First-principles data

* θ-Al2O3 in C2/m, V_Al center, charge -2, spin 1/2, on the Al site with 4 O at a mean 1.77 Å, about Cs symmetry, nucleus: Al with 6 O at 1.85 to 2.02 Å, 1.9 Å from the atom with the most spin, mean of 2 alike: PBEsol on HSE06 geometries quadrupole coupling constant CQ(²⁷Al) 3.63 MHz, spin density integrated over the atom's Voronoi cell -0.004 electrons
* wurtzite AlN in P63mc, C on Al's site, charge +2, spin 1/2, about Cs symmetry, nucleus: Al with 4 N at 1.88 to 1.90 Å, 3.37 Å from the atom with the most spin: r2SCAN on HSE06 geometries quadrupole coupling constant CQ(²⁷Al) 1.78 MHz, spin density integrated over the atom's Voronoi cell -0.001 electrons